{"compound": "TiNbC2", "space_group": "No. 123", "system": "(110) slab, film thickness 8.8 Å", "method": "PET-OMAD-S (machine-learned potential)", "surface energy [J/m2]": 1.71}
{"compound": "zirconium titanate", "space_group": "No. 13", "system": "(001) slab, film thickness 7.6 Å", "method": "GGA-PBEsol", "surface energy [J/m2]": 1.10}
{"compound": "MgZnO2", "space_group": "P3m1", "system": "(11-20) surface, 6.6 Å film", "method": "PW91", "surface energy [J/m2]": 1.26}
{"compound": "Sr2CuO2Br2", "space_group": "No. 139", "system": "(100) slab, film thickness 10.0 Å", "method": "LDA", "surface energy [J/m2]": 1.19}
{"compound": "InAl3N4", "space_group": "P3m1", "system": "(11-20) surface, 6.4 Å film", "method": "PET-OMat-S (machine-learned potential)", "surface energy [J/m2]": 1.64}
{"compound": "FeCo2", "space_group": "P-6m2", "system": "(11-20) surface, 3.7 Å film", "method": "r²SCAN", "remark": "doubtful: it includes the strain energy of another functional's geometry", "surface energy [J/m2]": 2.17}
{"compound": "CdHgZnS3", "space_group": "No. 8", "system": "(010) slab, film thickness 8.1 Å", "method": "PBE+D3", "remark": "doubtful: it includes the strain energy of another functional's geometry", "surface energy [J/m2]": 0.58}
{"compound": "B4 magnesium monoxide", "system": "(11-20) slab, film thickness 5.0 Å", "measured": "MgO (phase not stated): surface energy 1.2 J/m² (single crystal, effective cleavage initiation energy, approximate mean, precracked and tested at 77 K, double-cantilever beam cleavage)", "method": "rigid-ion Morse (force field)", "surface energy [J/m2]": 1.28}
{"compound": "corundum-type diindium trisulfide", "system": "(0001) slab, film thickness 5.8 Å", "method": "LDA", "surface energy [J/m2]": 0.43}
{"compound": "CoNiGeSi", "space_group": "P21", "system": "(001) surface, 9.2 Å film", "method": "MACE-MPA-0 (machine-learned potential)", "surface energy [J/m2]": 1.07}
{"compound": "molybdenum(IV) oxide", "space_group": "No. 227", "system": "(001) slab, film thickness 6.1 Å", "method": "LDA+U", "remark": "doubtful: it includes the strain energy of another functional's geometry", "surface energy [J/m2]": 0.47}
{"compound": "GaAlNAs", "space_group": "No. 160", "system": "(11-20) slab, film thickness 5.3 Å", "method": "PET-OMAD-S (machine-learned potential)", "surface energy [J/m2]": 0.52}
{"compound": "Pt3NiSi4", "space_group": "P21/m", "system": "(010) surface, 5.3 Å film", "method": "GGA-PBEsol", "surface energy [J/m2]": 1.77}
{"compound": "platinum dialuminide", "space_group": "No. 140", "system": "(100) slab, film thickness 12.2 Å", "method": "MEAM (force field)", "surface energy [J/m2]": 0.55}
{"compound": "AuInTe2", "space_group": "No. 156", "system": "(11-20) slab, film thickness 4.5 Å", "method": "PET-MAD-S 1.6 (machine-learned potential)", "surface energy [J/m2]": 0.15}
{"compound": "CoPd", "space_group": "No. 166", "system": "(11-20) slab, film thickness 8.0 Å", "method": "GGA-PBEsol", "remark": "doubtful: it includes the strain energy of another functional's geometry", "surface energy [J/m2]": 2.06}
{"compound": "Ga5P2As3", "space_group": "No. 160", "system": "(11-20) slab, film thickness 4.0 Å", "method": "PET-OMAD-S (machine-learned potential)", "surface energy [J/m2]": 0.61}
{"compound": "HgZnSe2", "space_group": "No. 156", "system": "(11-20) slab, film thickness 8.3 Å", "method": "GGA-PBEsol", "surface energy [J/m2]": 0.19}
{"compound": "Ga2PSb", "space_group": "No. 166", "system": "(11-20) slab, film thickness 5.6 Å", "method": "optB88-vdW", "remark": "doubtful: it includes the strain energy of another functional's geometry", "surface energy [J/m2]": 0.66}
{"compound": "MgAg3", "space_group": "I4/mmm", "system": "(100) surface, 8.2 Å film", "method": "PET-OMAD-S (machine-learned potential)", "surface energy [J/m2]": 1.13}
{"compound": "wurtzite boron nitride", "system": "(10-10) slab, film thickness 8.9 Å", "method": "revTPSS", "remark": "doubtful: it includes the strain energy of another functional's geometry", "surface energy [J/m2]": 2.05}
{"compound": "rutile hafnium(IV) oxide", "system": "(001) slab, film thickness 8.1 Å", "method": "GGA-PBE", "surface energy [J/m2]": 1.98}
{"compound": "HfNbO4", "space_group": "No. 14", "system": "(001) slab, film thickness 10.6 Å", "method": "BLYP", "remark": "doubtful: it includes the strain energy of another functional's geometry", "surface energy [J/m2]": 1.08}
{"compound": "B20 CoSi", "space_group": "P213", "system": "(001) surface, 8.8 Å film", "method": "PW91", "remark": "doubtful: it includes the strain energy of another functional's geometry", "surface energy [J/m2]": 1.80}